gas-phase formation of F⁻ and TiF$_{3}$(PH$_{3}$) from the loosely held adduct TiF$_{4}$(PH$_{3}$)⁻ by ωB97M-V//ωB97X-D3(BJ) (remark: not checked against measurements) -> dissociation energy D_0 3.74 eV
gas-phase dissociation GeH2(OMe)2⁺ → GeH(OMe)2 + H⁺ by ωB97M-V//ωB97X-D3(BJ) (remark: not checked against measurements) -> dissociation energy D_0 7.46 eV
gas-phase dissociation SiHMe(OEt)⁺ → SiHMe⁺ + OEt by ωB97M-V//ωB97X-D3(BJ) (remark: not checked against measurements; a structure keeps a stray imaginary mode) -> dissociation energy D_0 5.67 eV
breakup of the free negative ion PbOCl$_{2}$⁻ into PbOCl and Cl⁻ fragments by ωB97M-V//ωB97X-D3(BJ) (remark: not checked against measurements) -> dissociation energy D_0 2.05 eV
BCl(PH$_{3}$) + Cl⁺ dissociation channel of isolated BCl$_{2}$(PH$_{3}$)⁺ by ωB97M-V//ωB97X-D3(BJ) (remark: not checked against measurements; a ground state's spin is unsure; a ligand is only loosely held, with no true bond) -> dissociation energy D_0 11.10 eV
the gas-phase dissociation SiMe(OSiH3)⁻ → SiMe + SiH3O⁻ by ωB97M-V//ωB97X-D3(BJ) (remark: not checked against measurements) -> dissociation energy D_0 2.52 eV
gas-phase dissociation Se(SiMe3)Cl⁻ → Se(SiMe3)⁻ + Cl by ωB97M-V//ωB97X-D3(BJ) (remark: not checked against measurements) -> dissociation energy D_0 2.00 eV
gas-phase fragmentation of precursor ion CH$_{3}$OO⁺ to product ion O$_{2}$⁺ and neutral CH$_{3}$, parent molecule: methylperoxyl radical by ωB97M-V//ωB97X-D3(BJ) (remark: not checked against measurements; the ion is at best metastable) -> dissociation energy D_0 3.46 eV
gas-phase dissociation CHF2CF2CHF2⁻ (in loosely held pieces) → CHF2CF2CHF⁻ (as loosely held pieces) + F, parent molecule: 1,1,2,2,3,3-hexafluoropropane by ωB97M-V//ωB97X-D3(BJ) (remark: not checked against measurements; the ion is at best metastable) -> dissociation energy D_0 2.39 eV
breakup of the free negative ion GaCl(PH$_{3}$)⁻ into Ga(PH$_{3}$) and Cl⁻ fragments by ωB97M-V//ωB97X-D3(BJ) (remark: not checked against measurements) -> dissociation energy D_0 1.31 eV
removal of one neutral fluorine atom from gaseous WOF⁻ to leave WO⁻ by ωB97M-V//ωB97X-D3(BJ) (remark: not checked against measurements; a ground state's spin is unsure) -> dissociation energy D_0 6.72 eV
gas-phase dissociation GeCl2(thf)⁻ (in loosely held pieces) → GeCl(thf) + Cl⁻, thf: tetrahydrofuran by ωB97M-V//ωB97X-D3(BJ) (remark: not checked against measurements) -> dissociation energy D_0 1.54 eV
removal of one neutral iodine atom from gaseous SnF$_{2}$I⁻ to leave SnF$_{2}$⁻ by ωB97M-V//ωB97X-D3(BJ) (remark: not checked against measurements) -> dissociation energy D_0 3.40 eV
gas-phase reaction Fe(CO)$_{2}$(NO)$_{2}$⁻ → Fe(CO)(NO)$_{2}$⁻ + CO by ωB97M-V//ωB97X-D3(BJ) (remark: not checked against measurements; spin-contaminated) -> dissociation energy D_0 1.03 eV
the gas-phase dissociation CoCl2(tmeda)⁺ → CoCl2⁺ + tmeda, tmeda: tetramethylethylenediamine by ωB97M-V//ωB97X-D3(BJ) (remark: not checked against measurements) -> dissociation energy D_0 5.14 eV
gas-phase dissociation Sn(allyl)2⁻ (rearranged) → Sn(allyl) + allyl⁻ by ωB97M-V//ωB97X-D3(BJ) (remark: not checked against measurements) -> dissociation energy D_0 2.04 eV
removal of one neutral fluorine atom from gaseous W(CF$_{3}$)F$_{5}$⁻ to leave W(CF$_{3}$)F$_{4}$⁻ by ωB97M-V//ωB97X-D3(BJ) (remark: not checked against measurements) -> dissociation energy D_0 5.09 eV
gas-phase dissociation CuCp(OH2)⁻ (in loosely held pieces) → Cu(OH2) + Cp⁻ by ωB97M-V//ωB97X-D3(BJ) (remark: not checked against measurements) -> dissociation energy D_0 1.49 eV
gas-phase dissociation furan⁺ → C4H3O⁺ (SMILES [c]1ccoc1) + H by ωB97M-V//ωB97X-D3(BJ) (remark: not checked against measurements) -> dissociation energy D_0 5.33 eV
gas-phase dissociation Ge(OH)(OiPr)⁺ → Ge(OH) + OiPr⁺ (rearranged) by ωB97M-V//ωB97X-D3(BJ) (remark: not checked against measurements) -> dissociation energy D_0 0.44 eV
gas-phase cleavage of the parent ion PCl$_{4}$⁺ into the fragment ion PCl$_{3}$⁺ and atomic Cl by ωB97M-V//ωB97X-D3(BJ) (remark: not checked against measurements) -> dissociation energy D_0 3.85 eV
TaF$_{4}$ + NH$_{2}$⁺ product channel in the gas-phase dissociation of TaF$_{4}$(NH$_{2}$)⁺ by ωB97M-V//ωB97X-D3(BJ) (remark: not checked against measurements) -> dissociation energy D_0 5.29 eV
the gas-phase dissociation SbClBr2⁻ → SbBr2⁻ + Cl by ωB97M-V//ωB97X-D3(BJ) (remark: not checked against measurements; a ground state's spin is unsure) -> dissociation energy D_0 3.33 eV
the gas-phase dissociation CuCp(PF3)⁻ → Cu(PF3)⁻ + Cp by ωB97M-V//ωB97X-D3(BJ) (remark: not checked against measurements) -> dissociation energy D_0 2.80 eV